{"compound": "loss of one H atom from adsorbed CH2C(CH2)NH to the surface, forming CH2C(CH2)N* and H*, on Al-terminated NiAl(100)", "method": "harmonic transition-state theory on optB88-vdW//rev-vdW-DF2", "remark": "the same calculation in rev-vdW-DF2 missed its lab check on barriers", "log₁₀ of the forward rate constant kf (s⁻¹) at 200 °C": 1.8, "log₁₀ of the forward rate constant kf (s⁻¹) at 300 °C": 3.8, "log₁₀ of the forward rate constant kf (s⁻¹) at 400 °C": 5.2, "log10 of the reverse rate coefficient in s⁻¹ per surface site at 300 °C, for unit coverages of the reacting species": -4.0}
{"compound": "cyclo-CH(CH3)CH2N(CH3)2SiHO adsorbed on Ni(111)", "method": "rev-vdW-DF2", "remark": "this method missed its lab check", "formation energy with gas-phase CH4, NH3, SiH4, H2O and H2 molecules as reference [eV]": 1.40}
{"compound": "tetragonal (P42/nmc) HfO2 with La on 6.25% of the cation sites and P on 6.25% of the cation sites", "system": "stress-free, one quasi-random Hf28La2P2O64 cell", "method": "HSE06 on r²SCAN+rVV10 geometries", "remark": "the same calculation in r2SCAN+rVV10 missed its lab check; the polar phase is strongly distorted; the tetragonal cell is distorted, and is tetragonal only on average", "relative energy with respect to the ferroelectric Pca2_1 phase [meV per formula unit]": -80.4}
{"compound": "CO2 on the bare palladium (111) surface", "system": "0.95 intact molecules per nm²", "method": "rev-vdW-DF2", "remark": "the same calculation in r2SCAN+rVV10 missed its lab check", "adsorbate binding energy Eb (more negative = stronger binding) [eV]": -0.18}
{"compound": "amorphous InZnO_x (In/Zn = 1/3)", "system": "O atom (neighbours Zn at 2.01 Å (which has 4 O), Zn at 2.01 Å (5 O), In at 2.09 Å (5 O), Zn at 2.10 Å (4 O)), pristine structure from quench run 6, 1 eV line broadening, absolute energy scale set by the measured peak of ZnO", "method": "LAK with a full core hole on r²SCAN geometries", "remark": "not checked against measurements; a learned potential made the glass", "σ_peak (O K-edge absorption, 1st of 5 peaks) [Mb]": 1.05, "O K-edge XAS intensity at the top of peak 2 of 5 (as a cross section) [Mb]": 0.67, "absolute height of the 3rd of 5 oxygen K-edge absorption peaks [Mb]": 0.48, "O K-edge NEXAFS peak height (absolute cross section, 4th of 5 peaks) [Mb]": 0.45, "O K-edge NEXAFS peak height (absolute cross section, 5th of 5 peaks) [Mb]": 0.46}
{"compound": "bare Ru(0001)", "system": "C atom (bonded to 3 H and N; one of 3 alike) of intact adsorbed AlH3(NMe3), coverage 0.99 per nm²", "method": "PBEsol ΔSCF on r²SCAN+rVV10 geometries", "remark": "not checked against measurements; the hole is probably overscreened in this small cell; a charge-transfer final state, so the main line may lie higher", "core-level C 1s binding-energy shift (relative to C bonded to 3 H and N in gaseous AlH3(NMe3), after adding the adsorbate-free surface's work function) [eV]": 0.46}
{"compound": "amorphous InGaO_x (In/Ga = 3/1)", "system": "In atom (bonded to 6 O; 2.93 Å from the defect) at interstitial H (charge -1; as a hydroxyl; nearest metals In at 2.3 Å, In at 2.4 Å, In at 2.7 Å, In at 2.9 Å and In at 2.9 Å)", "method": "DFT-r2SCAN", "remark": "such values missed their lab check, which had only other elements; a learned potential made the glass; metals trap two of the electrons, and in HSE06 such forms are almost never as stable as charge +1", "¹¹⁵In C_Q [MHz]": 231, "quadrupolar asymmetry parameter ηQ": 0.83}
{"compound": "decomposition of SiH3I* into SiH3* and I* over Si/Ti-terminated TiSi2(131) in the C54 phase (lattice constants ordered a < b < c)", "method": "harmonic transition-state theory on optB88-vdW//rev-vdW-DF2", "remark": "the same calculation in rev-vdW-DF2 missed its lab check on barriers; it probably has a faster way to split; no saddle, as the path falls straight to the products", "log₁₀ of the forward rate constant kf (s⁻¹) at 200 °C": 13.0, "log₁₀ of the forward rate constant kf (s⁻¹) at 300 °C": 13.1, "log₁₀ of the forward rate constant kf (s⁻¹) at 400 °C": 13.1, "log10 of the reverse rate coefficient in s⁻¹ per surface site at 300 °C, for unit coverages of the reacting species": 3.6, "log10 of the reaction probability per gas-surface collision at 300 °C": 0.0}
{"compound": "Si–Si bond oxidation by H2O2 in the presence of HCl in water (Si(SiH3)3-SiH3 cluster model of Si)", "system": "1 mol dm⁻³ preassociated etchant, 3 further water molecules treated explicitly, oxidation in one elementary step", "method": "r²SCAN-D4/SMD//B3LYP-D4", "remark": "this method missed its lab check; the change with temperature is unreliable; another saddle is lower in this method", "log10 of the per-bond transition state theory rate in s⁻¹ at 80 °C with 1 M preformed etchant complex": -2.9}
{"compound": "tetragonal GaAlSb2", "space_group": "P-4m2", "system": "vanadium on the Ga site, ordered alloy", "method": "r²SCAN+rVV10", "Bader charge of the V atom in charge state 0 [e]": 1.04, "Bader charge of the V atom in charge state -1 [e]": 0.96}
{"compound": "the reaction SiCl3N(C(CH3)(NCH(CH3)2))(CH(CH3)2)* → iPr-amd* + SiCl3* on Ni/Si-terminated NiSi(010) (axes b < a < c)", "system": "iPr-amd: N,N'-diisopropylacetamidinate", "method": "harmonic transition-state theory on optB88-vdW//rev-vdW-DF2", "remark": "the same calculation in rev-vdW-DF2 missed its lab check on barriers; a lower, chelated state may have been missed; the path may rise further; only an estimate, as no saddle converged", "log₁₀ of the forward rate constant kf (s⁻¹) at 200 °C": 1.7, "log₁₀ of the forward rate constant kf (s⁻¹) at 300 °C": 3.5, "log₁₀ of the forward rate constant kf (s⁻¹) at 400 °C": 4.8}
{"compound": "amorphous phase of In-Ga-Zn-O with 2:1:3 cation stoichiometry", "system": "O atom (neighbours Ga at 1.82 Å (which has 5 O), In at 2.09 Å (5 O), In at 2.17 Å (5 O)), pristine structure from quench run 2, 1 eV line broadening, absolute energy scale set by the measured peak of ZnO", "method": "r²SCAN with a full core hole", "remark": "not checked against measurements; a learned potential made the glass", "σ_peak (O K-edge absorption, 1st of 4 peaks) [Mb]": 0.87, "O K-edge XAS intensity at the top of peak 2 of 4 (as a cross section) [Mb]": 0.82, "absolute height of the 3rd of 4 oxygen K-edge absorption peaks [Mb]": 0.56, "O K-edge NEXAFS peak height (absolute cross section, 4th of 4 peaks) [Mb]": 0.47}